DFT results

With r²SCAN-D4//ωB97X-D3(BJ), we obtain for the reaction of RhCl(CO)2 with CH3SH to form Rh(CH3S)(CO)2 and HCl in the gas phase (remark: the same calculation in ωB97M-V missed its lab check on transition metals' reaction enthalpies) a ΔH_rxn at 298 K of 1.9 kJ mol⁻¹.
With r2SCAN, we obtain for the H–Ga complex (H_i–Ga_As) in zinc-blende gallium arsenide [F-43m] (ground-state configuration in each charge state) a relaxation volume in charge state 0 of 11.4 Å^3, a minimum dE_f/dε over defect orientations for biaxial tensile strain in the (001) plane, charge state 0 of -65 meV/%, a max. slope of formation energy vs. (001) biaxial tensile strain across orientational variants of the defect, charge 0 of -56 meV/%, a strain derivative of the defect formation energy for uniaxial stress along [110] (tensile strain positive), charge state 0, minimum over defect orientations of -53 meV/% and a strain derivative of the defect formation energy for uniaxial stress along [110] (tensile strain positive), charge state 0, maximum over defect orientations of -3 meV/%.
Calculations on CH3C* → CH2C* + H* on Rh(100) with rev-vdW-DF2 yield a TS C···H distance (bond cleavage) of 1.62 Å, an imaginary frequency of the transition state (magnitude, rigid slab) of 813 cm⁻¹, a net charge on the adsorbate at the saddle point (Bader partitioning) of -0.33 e and a zero-point energy correction to the forward activation energy of -0.13 eV.
Calculations on the P–As complex (P_Si–As_Si) in 4H-silicon carbide (4H host, defect with charge 0 and Cs point-group symmetry) with r2SCAN (remark: the structure may be metastable in r2SCAN) yield a shortest P–C bond length at the defect of 1.681 Å and a total spin moment m_spin of 0 Bohr magnetons.
With r2SCAN, we obtain for an ordered alloy with Sn on 1 of 16 W sites in W [Im-3m] (neutral W15Sn cell of symmetry Pm-3m, in tension along [100], other stresses relaxed) a volume change at 15% tensile strain of 4.3 %, a volume change at 17.5% tensile strain of 4.5 % and a volume change at 20% tensile strain of 4.2 %.
Calculations on Pt on Li's site in ferroelectric LiTaO3 [R3c] with DD-RSH-CAM (remark: spin-orbit coupling matters here, and is left out; less sure for a partly filled d or f shell; a charge may not be stable) yield a (+2/+3) charge transition level above the VBM of 3.90 eV, a (+2/+3) charge transition level below the CBM of 2.64 eV, a (+1/+2) charge transition level above the VBM of 3.94 eV and a (+1/+2) charge transition level below the CBM of 2.60 eV.
Calculations on the band of the symmetric C-H stretch of CH3 bonded to N (one mode per cell) at the reacting site after the step SiMe3(NMe2) → SiMe3* + NMe2* on pristine Al(111) slab (supercell cross-section 1.1 nm²) with PBEsol (remark: not checked against measurements; the product may have lower forms) yield an IIR per cell (E ⊥ surface) of 8.6 km/mol.
Calculations on the Mg–Ge complex (Mg_Si–Ge_Si) in alpha-quartz silica [P3221] (ground-state configuration in each charge state) with HSE06 (remark: the supercell may bias an open shell's anisotropy; not checked against measurements) yield a (-1/-2) charge transition level above the VBM at -1.5% hydrostatic volume change of 3.009 eV, a (-1/-2) charge transition level above the VBM at +1.5% hydrostatic volume change of 2.999 eV, a thermodynamic transition level ε(-1/-2) relative to the valence band maximum under -2% biaxial strain in the (001) plane of 3.005 eV, a thermodynamic transition level ε(-1/-2) relative to the valence band maximum under +2% biaxial strain in the (001) plane of 2.990 eV, an ε(-1/-2) − E_VBM for the lowest-energy orientation under [100] uniaxial stress at -1% strain of 3.012 eV and an ε(-1/-2) − E_VBM for the lowest-energy orientation under [100] uniaxial stress at +1% strain of 2.991 eV.
Calculations on Si2Cl6 adsorbed on Si-terminated NbSi2(10-12) precovered with 3.9 Si per nm² (1.53 nm² cell) with rev-vdW-DF2 (remark: the search may have missed a lower arrangement of the layer) yield an adsorbate net charge from Bader charge analysis of -0.12 e, a ΔΦ (after minus before adsorption) of 0.11 eV and a highest harmonic wavenumber of the adsorbate of 573 cm⁻¹.
With PBEsol, we obtain for the band of the rock of CH3 bonded to Si (mixed with the antisymmetric Si-C stretch of CH3 bonded to Si; the 2nd highest in wavenumber of 3 such; 2 modes per cell) at the reacting site after the step SiMe3(NMe2) → SiMe3* + NMe2* on Ru(0001), with a quarter layer of O in hcp hollows (2×2) (1.0 nm² cell) (remark: such values missed their lab check in r2SCAN+rVV10; the product may have lower forms) an intensity-weighted centroid of the harmonic frequencies of 734 cm⁻¹.
With r2SCAN, we obtain for a Zn atom (bonded to 5 O; 2.94 Å from the defect) at an O vacancy (charge 0; the missing O was bonded to 4 Zn; nearest metals Zn at 1.5 Å, Zn at 1.6 Å, Zn at 1.7 Å, Zn at 2.9 Å and Zn at 3.2 Å) in non-crystalline In–Ga–Zn oxide with [In]:[Ga]:[Zn] = 5:1:6 (remark: not checked against measurements; a learned potential made the glass; with the core hole its sign may differ) an initial-state Zn 1s core-level shift (CLS) from the mean Zn binding energy in the defect-free film of 0.12 eV and an initial-state chemical shift of the Zn 1s XPS binding energy from the same atom's defect-free value of 0.05 eV.
With HSE06 on r²SCAN+rVV10 geometries, we obtain for SnS-type SnSiTe2 monolayer, SiTe side up and SnTe side down (relaxed from a polar initial structure) (remark: not checked against measurements; another form is lower than the polar one) an in-plane 2D polarization of 384 pC/m, an electrostatic potential step ΔV (upper minus lower vacuum) of -0.567 V and a cation effective charge over the full polar displacement of 5.8 e.
Calculations on an F atom (bonded to C; one of 6 alike) of intact adsorbed hexafluorobutadiene on clean Si0.5Ge0.5(100)-p(2×2) with buckled dimers (surface concentration Γ = 0.82 nm⁻²) with PBEsol ΔSCF on r²SCAN+rVV10 geometries (remark: not checked against measurements; one random arrangement of the alloy) yield a core-level F 1s binding-energy shift relative to F bonded to C in gaseous C4F6, a mean over 6 such atoms of -3.16 eV.
Calculations on Ge-substituted AlAs (F-43m, As-site dopant fraction 6.25%, dopant concentration 1.4×10²¹ cm⁻³) (neutral dopants in a periodic supercell, undoped r2SCAN lattice parameters) with r2SCAN (remark: the same calculation in HSE06 missed its lab check) yield a rigid-band optical mass change on switching on spin-orbit coupling (undoped host at the same hole concentration) of 22 %.
With transition-state theory with Eckart tunneling on PBE0-D3(BJ)//ωB97X-D3(BJ), we obtain for the reaction of Ga(C2H5)2F with HF to form Ga(C2H5)F2 and C2H6 in the gas phase (remark: the same calculation in ωB97M-V missed its lab check on rates) a base-10 logarithm of the limiting high-pressure rate constant k∞ in cm³ molecule⁻¹ s⁻¹ at 100 °C of -16.0, a base-10 logarithm of the limiting high-pressure rate constant k∞ in cm³ molecule⁻¹ s⁻¹ at 200 °C of -15.4, a base-10 logarithm of the limiting high-pressure rate constant k∞ in cm³ molecule⁻¹ s⁻¹ at 300 °C of -15.0 and a base-10 logarithm of the limiting high-pressure rate constant k∞ in cm³ molecule⁻¹ s⁻¹ at 400 °C of -14.6.
Calculations on the reaction In (second layer) + Ge (top layer) → In (top layer) + Ge (second layer) (direct exchange between the top two layers; the two bonded atoms swap places directly, with no adatom or vacancy to help) on clean Ge(001)-2×1 (2.56 nm² cell) with transition-state theory on HSE06-D3(BJ)//r²SCAN+rVV10 (remark: not checked against measurements; its electronic state is in doubt; the reference surface relaxed to a lower form) yield a base-10 logarithm of the barrier-crossing rate constant in s⁻¹ at 300 °C of 5.0, a base-10 logarithm of the barrier-crossing rate constant in s⁻¹ at 400 °C of 6.2 and a base-10 logarithm of the barrier-crossing rate constant in s⁻¹ at 500 °C of 7.1.
With rev-vdW-DF2, we obtain for the reaction Si2H6* → 2 SiH3* on Ru/Si-terminated CsCl-type RuSi(110) precovered with 6.2 CO per nm² (cell cross-section 0.97 nm^2) (remark: not checked against measurements; an adsorbate has partly split; an adsorbed state may be short-lived; it may split as it lands) a ΔE_rxn (species adsorbed separately) of -1.47 eV.
Calculations on the transition state of the gas-phase protolysis MgCp2 + HCl → MgCpCl + CpH (singlet path) with ωB97X-D3(BJ) yield a length of the breaking Mg–C bond of 2.30 Å, a Mayer bond order of the scissile magnesium–carbon bond of 1.09, a length of the breaking H–Cl bond of 1.32 Å, a Mayer bond order of the scissile hydrogen–chlorine bond of 0.82, a length of the developing magnesium–chlorine bond of 2.70 Å and a Mayer bond order of the forming Mg-Cl bond of 0.28.
Calculations on the reaction SiH3SiH2SiH2* → SiH2SiH2* + SiH3* on Ni/Si-terminated NiSi(010) (axes b < a < c) with harmonic transition-state theory on r²SCAN+rVV10//rev-vdW-DF2 (remark: the same calculation in rev-vdW-DF2 missed its lab check on barriers; an adsorbate has partly split) yield a log₁₀ of the forward rate constant kf (s⁻¹) at 200 °C of 7.4, a log₁₀ of the forward rate constant kf (s⁻¹) at 300 °C of 8.4 and a log₁₀ of the forward rate constant kf (s⁻¹) at 400 °C of 9.0.
Calculations on one impact of a neutral 50 eV Kr atom on Cl-Si(100)(2×1) with one Si-Cl bond on each dimer atom (normal incidence aimed 1.91 Å from one Si and 0.14 Å from another, these lying 1.2 Å and 2.5 Å below the top respectively, slab at 0 K, host's highest atom as depth zero with negative values above it) with r²SCAN molecular dynamics (remark: one trajectory, not a mean) yield a distance of the incident particle from the nearest target atom 796.2 fs into the simulation of 4.08 Å.
With RPBE//rev-vdW-DF2, we obtain for the reaction SiI3CH3* → CH3* + SiI3* on Si-terminated ZrSi2(021) (axes c < a < b) (remark: not checked against measurements) a ΔE_rxn (species adsorbed separately) of -0.96 eV.
With ωB97M-V/SMD//B3LYP-D4, we obtain for Si–O bond cleavage in the silicon oxynitride cluster model Si(NH2)3-OSiH3 by H2PO4⁻ in aqueous solution (extra explicit waters: 3, etchant: 1 M, mechanism: associative) (remark: this method missed its lab check) a relative Gibbs energy of the pre-reactive complex (25 °C, separated reactants as zero) of 13.7 kJ mol⁻¹, a ΔG_TS1 referenced to the separate reactants (Si–O bond making and H transfer, T = 25 °C) of 39.2 kJ mol⁻¹, a Gibbs free energy of the first intermediate (adduct) relative to the separated reactants at 25 °C of -13.8 kJ mol⁻¹, a Gibbs free energy of the second transition state (H transfer) relative to the separated reactants at 25 °C of 1.4 kJ mol⁻¹, a Gibbs free energy of the second intermediate (adduct) relative to the separated reactants at 25 °C of -26.0 kJ mol⁻¹ and a ΔG(separated reactants → adduct IM3) at 25 °C of 9.8 kJ mol⁻¹.
With RPBE//rev-vdW-DF2, we obtain for the reaction HN(CH3)2* → CH3NHCH2* + H* on Co/Si-terminated CoSi2(110) (remark: not checked against measurements) a ΔE_rxn (species adsorbed separately) of 0.19 eV.
With r2SCAN, we obtain for an O atom (bonded to 1 Ga and 3 Zn; 2.78 Å from the defect) (the higher in shift of 2 such) at an O vacancy holding one H (charge -1; as H on metal; the missing O was bonded to 2 Ga and 1 Zn; nearest metals Ga at 1.6 Å, Zn at 2.0 Å, Ga at 2.9 Å, Zn at 3.0 Å and Zn at 3.3 Å) in amorphous Ga-Zn oxide (Ga:Zn = 1:5) (remark: not checked against measurements; a learned potential made the glass; metals trap two of the electrons, and in HSE06 such forms are almost never as stable as charge +1; without the cell's charged background, about 0.2 eV higher per unit of positive charge; with the core hole its sign may differ) an initial-state O 1s core-level shift (CLS) from the mean O binding energy in the defect-free film of 0.63 eV and an initial-state chemical shift of the O 1s XPS binding energy from the same atom's defect-free value of 0.03 eV.